DFT results

Within DFT (r2SCAN), an O atom (bonded to 1 In, 1 Ga and 2 Zn; 2.54 Å from the defect) at interstitial H (charge -1; as H on metal; nearest metals Ga at 1.8 Å, In at 1.9 Å, Ga at 2.7 Å, Zn at 3.0 Å and In at 3.1 Å) in InGaZnO4 (amorphous) (remark: such values missed their lab check; a learned potential made the glass; usually not the lowest form at this charge) is found to have a ¹⁷O quadrupolar coupling constant C_Q of -2.42 MHz and an EFG tensor asymmetry of 0.41.

MoO2Cl2 adsorbed on a full inhibitor layer of bis(dimethylamino)dimethylsilane (bound by SiMe2(NMe2)2 + H* → SiC4H12N* + C2H7N; 2.1 per nm²), less one molecule per cell, on OH-terminated amorphous SiO2 (4.1 OH nm⁻²) (at a gas pressure of 10 Pa, in a 1.45 nm² simulation cell) was studied in transition-state theory on optB88-vdW//r2SCAN+rVV10 (remark: not checked against measurements; a better pose may have been missed; one patch of a glass that a learned potential made; the reference layer relaxed to a lower form; the slab has a lower form; with estimated vibrations), where its log10 of the equilibrium fractional coverage by the intact molecule at 400 °C, ignoring reactions equals -8.5.